At the r2SCAN level, Ti4Sn2CO [P-3m1] shows a states at the Fermi level per eV per atom of its element (Ti 3d) of 0.98, a states at the Fermi level per eV per atom of its element (Sn 5s) of 0.038, a states at the Fermi level per eV per atom of its element (Sn 5p) of 0.22, a states at the Fermi level per eV per atom of its element (C 2p) of 0.065 and a states at the Fermi level per eV per atom of its element (O 2p) of 0.12. According to r2SCAN, La3Au2In [P4/mmm] has a states at the Fermi level per eV per atom of its element (La 5d) of 1.01, a states at the Fermi level per eV per atom of its element (La 4f) of 0.12, a states at the Fermi level per eV per atom of its element (Au 5d) of 0.083, a states at the Fermi level per eV per atom of its element (In 5s) of 0.046 and a states at the Fermi level per eV per atom of its element (In 5p) of 0.37. At the r2SCAN level, Fe4Rh2GaSi [P-4m2] shows a states at the Fermi level per eV per atom of its element (Fe 3d) of 0.67, a states at the Fermi level per eV per atom of its element (Rh 4d) of 0.58, a states at the Fermi level per eV per atom of its element (Ga 4s) of 0.022, a states at the Fermi level per eV per atom of its element (Ga 4p) of 0.24 and a states at the Fermi level per eV per atom of its element (Si 3p) of 0.25. According to r2SCAN, La2Cu [I4/mmm] has a states at the Fermi level per eV per atom of its element (La 5d) of 1.06, a states at the Fermi level per eV per atom of its element (La 4f) of 0.11 and a states at the Fermi level per eV per atom of its element (Cu 3d) of 0.14. At the r2SCAN level, PdAsSe [P21/c] shows a states at the Fermi level per eV per atom of its element (Pd 4d) of 0.42, a states at the Fermi level per eV per atom of its element (As 4s) of 0.099, a states at the Fermi level per eV per atom of its element (As 4p) of 0.31 and a states at the Fermi level per eV per atom of its element (Se 4p) of 0.36. At the r2SCAN level, Cr2As [P4/nmm] shows a states at the Fermi level per eV per atom of its element (Cr 3d) of 0.55, a states at the Fermi level per eV per atom of its element (As 4s) of 0.057 and a states at the Fermi level per eV per atom of its element (As 4p) of 0.23. According to r2SCAN, Ba3Ag2Au4 [C2/m] has a states at the Fermi level per eV per atom of its element (Ba 5d) of 0.39, a states at the Fermi level per eV per atom of its element (Ag 4d) of 0.022 and a states at the Fermi level per eV per atom of its element (Au 5d) of 0.034. According to r2SCAN, Tm5Si2Sb2 [Cmce] has a states at the Fermi level per eV per atom of its element (Tm 5d) of 0.90, a states at the Fermi level per eV per atom of its element (Si 3p) of 0.091, a states at the Fermi level per eV per atom of its element (Sb 5s) of 0.009 and a states at the Fermi level per eV per atom of its element (Sb 5p) of 0.064. At the r2SCAN level, Ba2Pt5Au5 [Pmmm] shows a states at the Fermi level per eV per atom of its element (Ba 5d) of 0.098, a states at the Fermi level per eV per atom of its element (Pt 5d) of 0.64 and a states at the Fermi level per eV per atom of its element (Au 5d) of 0.14. At the r²SCAN+rVV10 level, La5SbSe4 [Immm] shows a states at the Fermi level per eV per atom of its element (La 5d) of 0.80, a states at the Fermi level per eV per atom of its element (La 4f) of 0.19, a states at the Fermi level per eV per atom of its element (Sb 5s) of 0.003, a states at the Fermi level per eV per atom of its element (Sb 5p) of 0.11 and a states at the Fermi level per eV per atom of its element (Se 4p) of 0.063. At the r2SCAN level, Hf4Ru3Zn [Pmmm] shows a states at the Fermi level per eV per atom of its element (Hf 5d) of 0.24, a states at the Fermi level per eV per atom of its element (Ru 4d) of 0.11 and a states at the Fermi level per eV per atom of its element (Zn 3d) of 0.006. At the r2SCAN level, V3Rh4Ga [P21] shows a states at the Fermi level per eV per atom of its element (V 3d) of 0.82, a states at the Fermi level per eV per atom of its element (Rh 4d) of 0.23, a states at the Fermi level per eV per atom of its element (Ga 4s) of 0.027 and a states at the Fermi level per eV per atom of its element (Ga 4p) of 0.12. At the r2SCAN level, NdGa2 [P6/mmm] shows a states at the Fermi level per eV per atom of its element (Nd 5d) of 0.79, a states at the Fermi level per eV per atom of its element (Ga 4s) of 0.009 and a states at the Fermi level per eV per atom of its element (Ga 4p) of 0.18. At the r2SCAN level, Mg3Rh3Ga2B [P-62m] shows a states at the Fermi level per eV per atom of its element (Rh 4d) of 0.41, a states at the Fermi level per eV per atom of its element (Ga 4s) of 0.050, a states at the Fermi level per eV per atom of its element (Ga 4p) of 0.44 and a states at the Fermi level per eV per atom of its element (B 2p) of 0.14. According to r2SCAN, Sr3In4Pb [Cmcm] has a states at the Fermi level per eV per atom of its element (Sr 4d) of 0.17, a states at the Fermi level per eV per atom of its element (In 5s) of 0.035, a states at the Fermi level per eV per atom of its element (In 5p) of 0.15, a states at the Fermi level per eV per atom of its element (Pb 6s) of 0.023 and a states at the Fermi level per eV per atom of its element (Pb 6p) of 0.097. At the r²SCAN+rVV10 level, CrTiSe4 [P2/m] shows a states at the Fermi level per eV per atom of its element (Cr 3d) of 0.44, a states at the Fermi level per eV per atom of its element (Ti 3d) of 0.20 and a states at the Fermi level per eV per atom of its element (Se 4p) of 0.38.